Computed values

An In atom (bonded to 6 O; 3.42 Å from the defect) (the lower in coupling of 2 such) at interstitial H (charge -1; as H on metal; nearest metals Ga at 1.6 Å, Ga at 2.9 Å, In at 3.4 Å, In at 3.4 Å and Ga at 3.5 Å) in amorphous In-Ga oxide (In:Ga = 1:5) was studied in r²SCAN (remark: such values missed their lab check, which had only other elements; a learned potential made the glass; usually not the lowest form at this charge), where its ¹¹⁵In quadrupolar coupling constant C_Q equals -226 MHz and its quadrupole asymmetry parameter η equals 0.55.
Zn cluster with 6 atoms on Co(0001) (lowest heaped or upright form) was studied in RPBE, where its r_min(Zn-Zn) within the cluster equals 2.56 Å, its shortest bond length to surface Co equals 2.47 Å, its Σq_Bader over the cluster atoms equals 0.48 e, its sum of the Hirshfeld spin moments of the cluster atoms equals 0.0 Bohr magnetons and its adhesion energy relative to the free cluster frozen in its supported geometry (positive = bound) equals 5.86 eV.
Substitutional Se on the Si site at the 90° Shockley partial dislocation in elemental silicon (space group Fd-3m) (Burgers vector 1/6⟨112⟩, line along ⟨110⟩, glide plane (111), core structure: glide set, with the single-period reconstruction, one defect per 15.4 Å of line) was studied in r²SCAN (remark: not checked against measurements), where its core-site defect level (+1/0) above bulk Ev equals 0.19 eV, its bulk defect level (+2/+1) above Ev equals 0.23 eV and its bulk defect level (+1/0) above Ev equals 0.58 eV.
Within ωB97M-V/SMD//B3LYP-D4, the second transition state in the aqueous cleavage of the Si-Si bond of SiH(SiH3)2-SiH3 (a cluster model of silicon) by water (6 further explicit waters, in pure water, associative path; at this point: Si-Si breaks and H transfer) is found to have a Wiberg bond order (WBO) of the silicon–silicon bond to the leaving group of 0.25, a central Si atomic charge (IAO) of 0.58 e and a leaving-silicon IAO charge of -0.19 e.
A Bi dopant on a Hf site (BiHf) in zircon-type hafnium(IV) silicate (charge 0, spin 1/2, about D2d symmetry, nucleus: Hf with 8 O at 2.10 to 2.29 Å, 3.65 Å from the atom with the most spin, mean of 4 alike) was studied in r2SCAN on HSE06 geometries, where its integrated spin magnetization in the atom's Voronoi volume equals -0.002 electrons.
A Sc dopant on a Zr site (ScZr) in monoclinic zirconium(IV) oxide (net spin 1 μB at charge 0 and 0 μB at charge -1) was studied in HISS (remark: the same atoms are lower as another defect; from an extrapolated curve; such values missed their lab check), where its E_rel (q = 0, from the q = -1 geometry) equals 1.40 eV and its Huang-Rhys parameter for charge state 0, from the relaxed geometry of charge state -1 equals 33.
An O atom (bonded to 3 In and 1 Zn; 2.96 Å from the defect) at an O vacancy with one H 4.6 Å away (charge +1; as H on metal; the missing O was bonded to 1 In and 3 Zn; the metals nearest to the vacant site are Zn at 1.9 Å, Zn at 2.3 Å, In at 2.6 Å, Zn at 2.9 Å and Ga at 3.2 Å) in a-InGaZnO4 obtained at a quenching rate of 270 K ps⁻¹ was studied in r²SCAN (remark: not checked against measurements; a learned potential made the glass; includes a lasting rearrangement of the glass; without the cell's charged background, about 0.2 eV higher per unit of positive charge; with the core hole its sign may differ), where its initial-state ΔBE(O 1s) vs. the O mean in the defect-free film equals -0.11 eV and its initial-state contribution to the O 1s binding energy shift, referenced to the same atom with no defect present equals 0.06 eV.
Within r²SCAN, an O atom (bonded to 1 In and 3 Zn; to 2 In and 3 Zn without the defect; 3.33 Å from the defect) at an O vacancy holding two H (charge 0; as two H on metals; the missing O was bonded to 2 In and 2 Zn; nearest metals Zn at 2.1 Å, In at 2.3 Å, In at 2.5 Å, In at 3.0 Å and Zn at 3.3 Å) in amorphous In-Zn oxide (In:Zn = 2:1) (remark: such values missed their lab check; a learned potential made the glass; includes a lasting rearrangement of the glass) is found to have a ¹⁷O QCC (C_Q) of 2.08 MHz and a quadrupole asymmetry parameter η of 0.48.